DFT results

When the etch reaction InF3(s) + 3 H2(g) → InH3(g) + 3 HF(g) of bulk solid phase of InF3 in R-3c is calculated with HSE06-D3(BJ)//r²SCAN+rVV10 (remark: only r2SCAN+rVV10 has a lab check's verdict), the overall ΔE per removed atom is 4.12 eV.
When polar orthorhombic ZrO2 (space group 29) with cation-site Ba at 9.38% and compensating O vacancies on 4.69% of the O sublattice (zero stress, one Zr29Ba3O61 SQS supercell, best unconstrained minimum-energy path found for switching 32 f.u.) is calculated with r2SCAN (remark: not checked against measurements; the polar phase is strongly distorted; the saddle is unconfirmed), the energy barrier for polarization reversal is 22.6 meV per formula unit.
We ran r²SCAN on HSE06 geometries on Al_Ge in rutile germanium oxide (charge 0, spin 1/2, about Cs symmetry, nucleus: Ge with 6 O at 1.83 to 1.98 Å, 1.98 Å from the atom with the most spin) (remark: the isotropic part lacks core polarization) and found that its isotropic hyperfine coupling A_iso of the ⁷³Ge nucleus is 7.16 MHz and its anisotropic ⁷³Ge hyperfine coupling constant b (A∥ = a + 2b) is 0.22 MHz.
We ran RPBE//r²SCAN+rVV10 on the reaction Cl* + H* → HCl(g) (recombinative desorption) at the two atoms of one dimer (Si-Cl and Si-H) on otherwise clean Si(001)-2×1 under +3.0% in-plane strain (cell cross-section 2.51 nm² parallel to the surface) (remark: not checked against measurements; a bare dimer is flat rather than buckled in some state; on this stretched face a flat dimer may be lower) and found that its ΔE_rxn (separated products) is 2.49 eV.